Computed values

r2SCAN meta-GGA predicts that the Mn-O pair (Mn on Co's site and interstitial O) in Co (space group Fm-3m) (108-site supercell, 1.94 Å apart, sharing 4 host neighbours, O beside 5 Co) has a d_min(O-Co) of 1.90 angstrom. PBEsol on HSE06 geometries gives the aluminum-yttrium pair (Al_{Zr}–Y_{Zr}) in monoclinic ZrO2 (space group #14) (charge -1, spin 1/2, about C1 symmetry, nucleus: Y with 7 O at 2.16 to 2.57 Å, part of the defect, 2.57 Å from the atom with the most spin) (remark: this charge is never the stable one) a net unpaired spin inside the atomic Voronoi polyhedron of 0.009 electrons. r2SCAN meta-GGA gives an unsupported 1.22-nm-thick nanosheet with (101) faces, made of tetragonal Al3Zr (space group #139) (D023 structure, 25 atomic layers, both faces Al-terminated and cut 0.49 Å above the next Al layer, 300 K, current along [1-1-1]) (remark: not checked against measurements) a ballistic-limit G/W of 4.19 G₀/nm, a ballistic conductance per unit area of 0.267 ×10¹⁵ S/m², a ballistic G/A as a fraction of the bulk value of 0.852 and a CRTA conductivity divided by the bulk value at identical τ of 0.329. RPBE + defect scattering theory predicts that the rearranged configuration of C initially on the Pt site in tetragonal Pt2Si (space group #139) (remark: not checked against measurements; a host atom left its site as it relaxed) has a Δρ_0,avg/c in the dilute limit of 21.0 μΩ cm per at.%. LAK ΔSCF on r²SCAN geometries gives a Ga atom (with a share of the trapped electrons; neighbours O at 1.90, 1.91 and 1.92 Å; H at 2.17 Å; nearest metal Ga at 2.38 Å; 1.44 Å from the defect) at an O vacancy holding one H (charge -1; as H on metal; the missing O was bonded to 1 In and 2 Ga; nearest metals Ga at 1.4 Å, Ga at 1.6 Å, In at 2.4 Å, Ga at 2.8 Å and Ga at 3.4 Å) in amorphous oxide of In and Ga in the atomic ratio 1:5 (remark: not checked against measurements; a learned potential made the glass; metals trap two of the electrons, and in HSE06 such forms are almost never as stable as charge +1; without the cell's charged background, about 0.2 eV higher per unit of positive charge) a gallium 2p core-level binding energy minus its mean value in the film without defects of -0.59 eV. r²SCAN with semicore states gives an O atom (bonded to 2 Ga and 1 Zn at 1.85 to 1.92 Å) in amorphous oxide of Ga and Zn in the atomic ratio 5:1 (defect-free, quenched sample 4) (remark: such values missed their lab check; a learned potential made the glass) a ¹⁷O C_Q of 4.69 MHz. r²SCAN+rVV10 gives a surface N atom (bonded to 3 Al, and to Ta of the adsorbate; 0.2 Å above the adsorbate-free surface's top heavy atom) beside reacted Ta(NMe2)5 (split into C8H24N4Ta (on Al and N) and C2H6N (on Al)) on bare (10-10) face of AlN (coverage 0.59 per nm²) (remark: other products may be lower) a length of the shortest nitrogen–aluminum bond of 1.96 angstrom, a maximum N–Al bond length of 1.98 angstrom and a substrate–adsorbate bond distance d(N–Ta) of 1.97 angstrom. HSE06 ΔSCF gives a Hf atom (bonded to 6 O at 1.98 to 2.41 Å and 2 F at 2.09 to 2.35 Å; bonded to the added F; 1.4 Å into the orthorhombic Hf0.5Zr0.5O2 from the interface) at an O vacancy with added 2 F (charge +2; 0.3 Å into the orthorhombic Hf0.5Zr0.5O2 from the interface) in a stack of Hf0.5Zr0.5O2 (orthorhombic, (100) orientation) on SiO2 (amorphous) (remark: atoms' shifts narrowly missed their lab check; one small model of the interface; the alloy is an ordered stand-in; the defect has rebonded away from its first site; the frozen core made Hf's shifts 21% too large in test molecules) a Hf 4f core-level binding energy shift, referenced to the mean line inside orthorhombic Hf0.5Zr0.5O2 without the defect of 1.41 eV. r2SCAN meta-GGA gives hexagonal InP (space group #186) (wurtzite structure, in tension along [0001], other stresses relaxed) a strain energy at 1% tensile strain of 0.9 meV atom⁻¹, a strain energy at 2.5% tensile strain of 5.9 meV atom⁻¹, a strain energy at 5% tensile strain of 23.1 meV atom⁻¹, a strain energy at 7.5% tensile strain of 50.4 meV atom⁻¹, a strain energy at 10% tensile strain of 86.5 meV atom⁻¹ and a strain energy at 12.5% tensile strain of 129.4 meV atom⁻¹. PBEsol on r²SCAN+rVV10 geometries predicts that perovskite SrHfO3 with 1 W for Hf and 1 Sr vacancy in 8 formula units (lowest arrangement found, stress-free, space group P1, pseudocubic axes a ≤ b ≤ c) (remark: this method missed its lab check) has a high-frequency dielectric constant along a of 4.58, an electronic dielectric constant ε_∞ along b of 4.57 and an ε_∞ along c of 4.63. harmonic transition-state theory on optB88-vdW//rev-vdW-DF2 predicts that Si2Cl6* dissociation to SiCl2SiCl3* + Cl* on the (10-12) face of Si-terminated TaSi2 carrying 6.5 CH3O per nm² (1.53 nm² cell) (remark: the same calculation in rev-vdW-DF2 missed its lab check on clean surfaces' barriers; the surface itself rearranges; the barrier may be too low, as DFT didn't follow the whole path; may be too fast, as any rise to the separated fragments isn't counted) has a log10 k_f(200 °C) in s⁻¹ of 1.2, a log10 k_f(300 °C) in s⁻¹ of 3.3, a log10 k_f(400 °C) in s⁻¹ of 4.8 and a log10 of the reactive sticking probability at 300 °C, assuming no blocking by the layer of -9.0. r²SCAN+rVV10 predicts that the ligand transfer O* + CF4 → O-CF3* + F*, which hands F to a top Sn atom (originally bonded to 5 O) on SnO2 (rutile, P4₂/mnm, clean (110) surface) (1.29 nm² cell) (remark: not checked against measurements; sensitive to the slab's thickness) has an adsorption energy E_ads prior to reaction, with negative values for exothermic adsorption of -0.47 eV and a ΔE_rxn (separated reactants → product) of -2.07 eV. HSE06 (partly with r²SCAN force constants) + T-matrix and Boltzmann transport gives a carbon substitutional on oxygen in monoclinic Ga2O3 (threefold (two tetrahedral Ga neighbors) O site, charge -1, 1 unpaired electron, no free-carrier scattering, 1e20 defects/cm³, averaged over directions) (remark: the same calculation in r2SCAN missed its lab check on dopants that give free carriers; the defect's scattering is probably a little low; leaves out scattering by the defect's spin or reorientation) a lattice thermal conductivity (LTC) at T = 200 K of 25.0 W m⁻¹ K⁻¹, a lattice thermal conductivity (LTC) at T = 400 K of 11.2 W m⁻¹ K⁻¹ and a lattice thermal conductivity (LTC) at T = 600 K of 7.34 W m⁻¹ K⁻¹. r²SCAN+rVV10//rev-vdW-DF2 gives the reaction Zr(CH3O)* → Zr* + CH3O* on Si-terminated ZrSi2(021) (axes c < a < b) (remark: the same calculation in rev-vdW-DF2 missed its lab check; a much lower path may exist) an E_a from the adsorbed reactant of 1.76 eV. r2SCAN meta-GGA predicts that Os on Hf's site in monoclinic HfO2 (space group P21/c) (charge -2) (remark: such values missed their lab check, which had only other elements; the frozen core may make Hf's shifts 10 to 20% too large) has a Hf 4f binding energy shift relative to defect-free bulk in the initial-state approximation (single atom 2.9 Å from the defect centre) of -0.56 eV, an initial-state Hf 4f core-level binding-energy shift relative to the perfect crystal (single atom 3.3 Å from the defect center, lower value of the 2 inequivalent sites at that distance) of -0.51 eV, an initial-state Hf 4f core-level shift (CLS, binding-energy scale) from pristine bulk for one atom in the shell 3.3 Å from the defect center, higher in value of the shell's 2 site classes of -0.38 eV, a Hf 4f binding energy shift relative to defect-free bulk in the initial-state approximation (single atom 3.4 Å from the defect centre) of -0.41 eV, an initial-state Hf 4f core-level binding-energy shift relative to the perfect crystal (single atom 3.6 Å from the defect center, lower value of the 2 inequivalent sites at that distance) of -0.53 eV and an initial-state Hf 4f core-level shift (CLS, binding-energy scale) from pristine bulk for one atom in the shell 3.6 Å from the defect center, higher in value of the shell's 2 site classes of -0.46 eV. LAK ΔSCF on r²SCAN geometries predicts that an In atom (neighbours O at 2.14, 2.15, 2.26 and 2.32 Å; H at 1.73 Å; nearest metal Zn at 3.08 Å; 1.73 Å from the defect) at an O vacancy with one H 2.9 Å away (charge -1; as H on metal; the missing O was bonded to 2 In, 1 Ga and 1 Zn; the metals nearest to the vacant site are Ga at 1.6 Å, In at 1.9 Å, Zn at 2.3 Å, In at 2.3 Å and Zn at 3.0 Å) in a-In–Ga–Zn–O with cation ratio In:Ga:Zn = 2:1:1 (remark: not checked against measurements; a learned potential made the glass; it may ionize in a larger cell; metals trap two of the electrons, and in HSE06 such forms are almost never as stable as charge +1; without the cell's charged background, about 0.2 eV higher per unit of positive charge) has an indium 3d core-level binding energy minus its mean value in the film without defects of -0.18 eV. RPBE//rev-vdW-DF2 gives HF adsorbed on Rh(111) with an F precoverage of 9.9 nm⁻² (1.01 nm² cell) (remark: the same calculation in rev-vdW-DF2 missed its lab check on clean surfaces; an adsorbed state may be short-lived) an adsorption energy E_ads (negative = bound) of -0.22 eV. PBEsol ΔSCF on r²SCAN+rVV10 geometries gives an In atom (in CH3In; bonded to C, and to 4 Cu of the surface) of reacted InMe3 (split into CH3In (on Cu) and 2 × CH3 (on Cu)) on pristine Cu(100) (coverage 0.99 per nm²) (remark: its lab check passed, but had no case like this; its calibration, in a metal, may not carry over; other products may be lower) an In 3d5/2 core-level binding energy (CLBE, Fermi-level reference, aligned to one measured peak) of 444.15 eV. transition-state theory on PBEsol with r²SCAN+rVV10's prefactor gives a single Mg adatom on monolayer MoTe2 (remark: the same calculation in r2SCAN+rVV10 missed its lab check on barriers) a single-path hopping rate in the most favorable direction at 25 °C of 9.4e+10 s⁻¹. HISS gives an As vacancy near the interface of HfO2 on GaAs(110) (5.0 Å into the GaAs from interface 1, the upper (110) face of GaAs against HfO2, at a site bonded to 4 Ga, Fermi level at the VBM of GaAs, against grey As) (remark: one site in one model; not checked against measurements) a formation energy of the defect with charge q = +3 of 2.80 eV, a formation energy of the defect with charge q = +2 of 3.08 eV, a formation energy of the defect with charge q = +1 of 3.07 eV, a formation energy of the defect with charge q = 0 of 4.11 eV and a formation energy of the defect with charge q = -1 of 5.17 eV. r²SCAN+rVV10 gives an N atom (in C8H19N2Si; bonded to C and Si, and to Si of the surface; N-C 1.53 Å, N-Si 1.84 Å, N-surface Si 1.77 Å) of reacted SiH2(NHtBu)2 (split into C8H19N2Si (on N and Si), H (on Si) and 2 × H (on N)) on beta-Si3N4 (0001) (clean surface) (coverage 0.67 per nm²) (remark: the surface is metastable, as it has a lower form; other products may be lower) a z coordinate relative to the highest non-hydrogen atom of the slab without adsorbate of 1.2 angstrom. r2SCAN meta-GGA predicts that an In atom (neighbours O at 2.04, 2.07, 2.09, 2.26 and 2.29 Å; nearest metal Ga at 3.09 Å; 2.31 Å from the defect) at an O vacancy (charge +2; the missing O was bonded to 2 In and 2 Ga; nearest metals Ga at 2.3 Å, In at 2.3 Å, Ga at 2.4 Å, In at 2.6 Å and Ga at 3.4 Å) in amorphous oxide of In and Ga in the atomic ratio 3:1 (remark: not checked against measurements; a learned potential made the glass; includes a lasting rearrangement of the glass; without the cell's charged background, about 0.2 eV higher per unit of positive charge; with the core hole its sign may differ) has a ΔE_B(In 1s, initial state) with respect to the pristine-film In average of 0.44 eV and an In 1s binding energy shift in the initial-state approximation, relative to the same atom without the defect of 0.67 eV. HSE06 ΔSCF predicts that an O atom (bonded to 3 Al at 1.79 to 1.94 Å; 6.4 Å from the defect's centre; 2.8 Å into the amorphous Al2O3 from the interface) at an O vacancy with added 2 H (charge 0; 0.2 Å into the Si from the interface) in a stack of Al2O3 on Si(001) (remark: atoms' shifts narrowly missed their lab check; one small model of the interface; includes a wider rearrangement of the stack) has an O 1s chemical shift relative to the same atom in the absence of the defect of 0.07 eV. LAK on r²SCAN geometries predicts that a Ga atom (bonded to 4 O; 3.92 Å from the defect) at an O vacancy with one H 4.0 Å away (charge -1; as H on metal; the missing O was bonded to 1 In, 1 Ga and 1 Zn; the metals nearest to the vacant site are Ga at 1.4 Å, In at 1.7 Å, Zn at 2.2 Å, Zn at 3.3 Å and In at 3.5 Å) in amorphous InGaZnO4 (a-InGaZnO4) (remark: such values missed their lab check; a learned potential made the glass; metals trap two of the electrons, and in HSE06 such forms are almost never as stable as charge +1) has a ⁷¹Ga NMR quadrupolar coupling parameter C_Q of 22.0 MHz.